Computed values

We ran r2SCAN+U on Ni2CoSbO6 [#1] and found that its B/G is 2.30, its longitudinal wave speed cL is 6.99 km s⁻¹, its vt is 3.67 km s⁻¹, its average sound velocity is 4.10 km s⁻¹, its Debye temperature is 560 K and its minimum phonon thermal conductivity is 1.7 W/m-K.

When Ba2HfTe2S2 [#139] is calculated with r2SCAN+rVV10, the B/G is 1.83, the longitudinal wave speed cL is 3.89 km s⁻¹, the vt is 2.19 km s⁻¹, the average sound velocity is 2.44 km s⁻¹, the Debye temperature is 231 K and the minimum phonon thermal conductivity is 0.47 W/m-K.

When ordered LaRhGe0.5Si0.5 [#99] is calculated with DFT (r2SCAN) (remark: metallic, and in good metals electrons carry most of the heat), the B/G is 1.70, the longitudinal wave speed cL is 3.77 km s⁻¹, the vt is 2.16 km s⁻¹, the average sound velocity is 2.40 km s⁻¹, the Debye temperature is 256 K and the minimum phonon thermal conductivity is 0.58 W/m-K.

We ran r2SCAN+rVV10 on HgSnAs2 [I-42d] and found that its B/G is 2.30, its longitudinal wave speed cL is 3.64 km s⁻¹, its vt is 1.91 km s⁻¹, its average sound velocity is 2.13 km s⁻¹, its Debye temperature is 209 K and its minimum phonon thermal conductivity is 0.45 W/m-K.

When intermetallic ZrIrCu2 [#139] is calculated with DFT (r2SCAN) (remark: metallic, and in good metals electrons carry most of the heat), the B/G is 3.05, the longitudinal wave speed cL is 4.78 km s⁻¹, the vt is 2.28 km s⁻¹, the average sound velocity is 2.57 km s⁻¹, the Debye temperature is 313 K and the minimum phonon thermal conductivity is 0.87 W/m-K.

We ran DFT (r2SCAN) on intermetallic MgRh6Ir [#225] (remark: metallic, and in good metals electrons carry most of the heat) and found that its B/G is 1.79, its longitudinal wave speed cL is 5.99 km s⁻¹, its vt is 3.39 km s⁻¹, its average sound velocity is 3.77 km s⁻¹, its Debye temperature is 467 K and its minimum phonon thermal conductivity is 1.2 W/m-K.

We ran r2SCAN+U on Zn2WO4 (zinc tungsten oxide) [#15] and found that its B/G is 2.04, its longitudinal wave speed cL is 4.77 km s⁻¹, its vt is 2.60 km s⁻¹, its average sound velocity is 2.90 km s⁻¹, its Debye temperature is 363 K and its minimum phonon thermal conductivity is 0.98 W/m-K.

We ran DFT (r2SCAN) on YBiO2S [P21/m] and found that its B/G is 2.54, its longitudinal wave speed cL is 4.53 km s⁻¹, its vt is 2.30 km s⁻¹, its average sound velocity is 2.58 km s⁻¹, its Debye temperature is 291 K and its minimum phonon thermal conductivity is 0.73 W/m-K.